{"formula": "HgZn4S5 (mercury zinc sulfide)", "sg": "I-4", "case": "+0.8% biaxial strain in the (001) plane", "xc": "Stillinger-Weber (force field)", "strain energy Es [meV/atom]": 0.728, "direction-averaged in-plane stress σip (positive for tension) [GPa]": 0.695}
{"formula": "HfSe3 (hafnium selenide)", "sg": "P21/m", "case": "+1.5% uniaxial strain along [010], other dimensions held", "xc": "rVV10", "strain energy Es [meV/atom]": 2.039, "uniaxial stress (tension positive) [GPa]": 1.780}
{"formula": "CdHg3Te4 (cadmium mercury telluride)", "sg": "Amm2", "case": "+1.8% shear strain between [001] and [100]", "xc": "HSE12", "remark": "doubtful: the result may have an error that comes from the set-up or the analysis", "strain energy Es [meV/atom]": 1.214, "shear stress [GPa]": 0.542}
{"formula": "AlScN2", "sg": "C2/m", "case": "+3% biaxial strain in the (100) plane, other dimensions held", "xc": "SevenNet-l3i5 (machine-learned potential)", "strain energy Es [meV/atom]": 27.28, "direction-averaged in-plane stress σip (positive for tension) [GPa]": 13.10}
{"formula": "FeSi-type RuSi", "case": "-1% uniaxial strain along [110]", "xc": "PBEsol", "strain energy Es [meV/atom]": 1.235, "uniaxial stress (tension positive) [GPa]": -3.096}
{"formula": "Al3AsGaSb3", "sg": "R3m", "case": "+1.5% uniaxial strain along [1-100]", "xc": "r²SCAN", "strain energy Es [meV/atom]": 1.766, "uniaxial stress (tension positive) [GPa]": 1.367}
{"formula": "InGaSSe", "sg": "Cm", "case": "-2.25% biaxial strain in the (001) plane", "xc": "LDA", "remark": "doubtful: it relaxed to a cell whose proportions differ from the given one's by over 8%", "strain energy Es [meV/atom]": 5.484, "direction-averaged in-plane stress σip (positive for tension) [GPa]": -1.762}
{"formula": "In2GaAlP4 (indium gallium aluminum phosphide)", "sg": "Pm", "case": "-2% uniaxial strain along [010]", "xc": "GFN1-xTB (tight binding)", "strain energy Es [meV/atom]": 2.598, "uniaxial stress (tension positive) [GPa]": -1.772}
{"formula": "Ti-Sn compound Ti2Sn", "sg": "I4/mmm", "case": "+2.4% shear strain between [001] and [100]", "xc": "PET-OMAD-S (machine-learned potential)", "strain energy Es [meV/atom]": 2.898, "shear stress [GPa]": 2.159}
{"formula": "In5P4Sb", "sg": "Imm2", "case": "-1.2% biaxial strain in the (100) plane", "xc": "OFR2", "strain energy Es [meV/atom]": 3.174, "direction-averaged in-plane stress σip (positive for tension) [GPa]": -1.486}
{"formula": "Ru-Al compound RuAl2", "sg": "I4/mmm", "case": "+2.25% uniaxial strain along [001], other dimensions held", "xc": "N12", "strain energy Es [meV/atom]": 5.238, "uniaxial stress (tension positive) [GPa]": 5.390}
{"formula": "CuPt-ordered InAlP2", "sg": "R3m", "case": "-3% biaxial strain in the (0001) plane", "xc": "SCAN+rVV10", "strain energy Es [meV/atom]": 23.27, "direction-averaged in-plane stress σip (positive for tension) [GPa]": -5.554}